HfMn6Ga2Sn4 in #191 | r2SCAN | shear modulus: 58 GPa | Young's modulus: 141 GPa
TaRu5 in #189 | r2SCAN | shear modulus: 155 GPa | Young's modulus: 397 GPa